With r2SCAN+rVV10, we obtain for GeAs3 (space group R-3m) a ħω_p (intraband, unscreened) of 4.58 eV, a lowest of the three principal unscreened plasma energies of 4.43 eV, a lowest bulk plasmon energy of 18.46 eV, a total solar absorptance of an opaque surface of 49 %, a T_lum (film thickness 10 nm) of 23 % and a hyperbolic bandwidth of 0.00 eV.
Calculations on K3In2P3 (space group Cmcm, No. 63) with r2SCAN+rVV10 yield an energy above the ground-state hull of 24 meV/atom, an atomization energy per atom of 2.84 eV/atom and a D_calc of 3.12 g/cm^3.
Calculations on C18H15Cl3PSb (space group P-1, No. 2) with r2SCAN+rVV10 yield an average C Bader charge of -0.14 e, an average Sb Bader charge of 1.51 e, an average P Bader charge of 1.84 e, an average H Bader charge of 0.07 e and an average Cl Bader charge of -0.61 e.
Calculations on KAsH (space group C2/m, No. 12) with r2SCAN meta-GGA yield an energy above the ground-state hull of 21 meV/atom, an atomization energy per atom of 2.39 eV/atom and a D_calc of 2.73 g/cm^3.